{"formula": "Ca4Ag3Bi8", "sg": "#115", "case": "neutral Bi vacancy (site 2 of 4), 30-atom host supercell", "xc": "BLYP", "D(E) averaged from about 0.4 eV below to about 0.4 eV above EF [states/eV per atom]": 0.463}